Si vacancy near the interface of SiO2 on the (1-100) face of 4H-SiC, 4H-SiC region, 3.7 Å from interface no. 1, 4 C in the site's first coordination shell / HISS (remark: one site in one model; one charge is only metastable; the same calculation in HSE06 missed its lab check) / position of the -3/-4 charge transition level relative to the valence-band maximum of 4H-SiC 3.79 eV